Computed values

Al<sub>6</sub>Ge<sub>5</sub> (space group R-3c) by DFT (r2SCAN) => isochoric specific heat at 298 K 0.475 J/(g K)
PbLi<sub>4</sub>O<sub>4</sub> (space group Cmcm) by DFT (r2SCAN) => isochoric specific heat at 298 K 0.556 J/(g K)
V<sub>2</sub>ZnO<sub>2</sub>F<sub>8</sub> (space group P-1) by r2SCAN+rVV10 => isochoric specific heat at 298 K 0.724 J/(g K)
K<sub>3</sub>TbP<sub>2</sub>O<sub>8</sub> (space group P2<sub>1</sub>/m) by DFT (r2SCAN) => isochoric specific heat at 298 K 0.541 J/(g K)
MoO<sub>3</sub> (space group Pc) by DFT (r2SCAN) => isochoric specific heat at 298 K 0.499 J/(g K)
TiHf<sub>3</sub>O<sub>8</sub> (space group P-1) by DFT (r2SCAN) => isochoric specific heat at 298 K 0.314 J/(g K)
Y<sub>15</sub>GdO<sub>24</sub> (space group C2) by DFT (r2SCAN) => isochoric specific heat at 298 K 0.430 J/(g K)
VNbF<sub>6</sub> (space group P-1) by r2SCAN+U => isochoric specific heat at 298 K 0.652 J/(g K)
AuK<sub>3</sub>Se<sub>2</sub> (space group R-3c) by r2SCAN+rVV10 => isochoric specific heat at 298 K 0.308 J/(g K)
VScO<sub>3</sub> (space group R-3) by r2SCAN+U => isochoric specific heat at 298 K 0.662 J/(g K)
TbBS<sub>3</sub> (space group Pna2<sub>1</sub>) by DFT (r2SCAN) => isochoric specific heat at 298 K 0.383 J/(g K)
Y<sub>2</sub>GeO<sub>5</sub> (space group Pnma) by DFT (r2SCAN) => isochoric specific heat at 298 K 0.461 J/(g K)
BiYOS<sub>2</sub> (space group P4/nmm) by r2SCAN+rVV10 => isochoric specific heat at 298 K 0.295 J/(g K)
CaSr<sub>3</sub>S<sub>4</sub> (space group Cmmm) by r2SCAN+rVV10 => isochoric specific heat at 298 K 0.435 J/(g K)
Y(CH<sub>3</sub>ON)<sub>2</sub>(HCO<sub>2</sub>)<sub>3</sub> (space group C2) by DFT (r2SCAN) => isochoric specific heat at 298 K 0.957 J/(g K)
C<sub>7</sub>H<sub>6</sub>FNO<sub>4</sub> (space group C2/c) by r2SCAN+rVV10 => isochoric specific heat at 298 K 1.01 J/(g K)
Lu2Mo3O12 (space group C2/c) by DFT (r2SCAN) => isochoric specific heat at 298 K 0.377 J/(g K)
FeThAsN (space group P4/nmm) by DFT (r2SCAN) => isochoric specific heat at 298 K 0.232 J/(g K)
BaCl<sub>2</sub>·2H<sub>2</sub>O (space group P2<sub>1</sub>/c) by DFT (r2SCAN) => isochoric specific heat at 298 K 0.594 J/(g K)
DyLiP<sub>4</sub>O<sub>12</sub> (space group C2/c) by DFT (r2SCAN) => isochoric specific heat at 298 K 0.577 J/(g K)
AgMnPdO4 (space group Imma) by r2SCAN+U => isochoric specific heat at 298 K 0.409 J/(g K)
anti-bixbyite Mg<sub>3</sub>N<sub>2</sub> by DFT (r2SCAN) => isochoric specific heat at 298 K 0.912 J/(g K)
AlGaSe<sub>3</sub> (space group Cc) by r2SCAN+rVV10 => isochoric specific heat at 298 K 0.343 J/(g K)
CoRb<sub>2</sub>F<sub>6</sub> (space group Fm-3m) by r2SCAN+U => isochoric specific heat at 298 K 0.549 J/(g K)
AuTa2F12 (space group P-1) by r2SCAN+rVV10 => isochoric specific heat at 298 K 0.391 J/(g K)
chalcopyrite GaAgSe<sub>2</sub> by DFT (r2SCAN) => isochoric specific heat at 298 K 0.284 J/(g K)
NbScO<sub>4</sub> (space group C2/m) by DFT (r2SCAN) => isochoric specific heat at 298 K 0.556 J/(g K)
KCd(CO3)F (space group P-6c2) by DFT (r2SCAN) => isochoric specific heat at 298 K 0.553 J/(g K)
Pb<sub>2</sub>Li<sub>6</sub>O<sub>7</sub> (space group P-1) by DFT (r2SCAN) => isochoric specific heat at 298 K 0.513 J/(g K)
EuK<sub>4</sub>P<sub>2</sub>S<sub>8</sub> (space group Ibam) by r2SCAN+rVV10 => isochoric specific heat at 298 K 0.533 J/(g K)
VO<sub>2</sub> (space group I4/m) by r2SCAN+U => isochoric specific heat at 298 K 0.650 J/(g K)
Al<sub>4</sub>CdO<sub>7</sub> (space group C2/c) by DFT (r2SCAN) => isochoric specific heat at 298 K 0.600 J/(g K)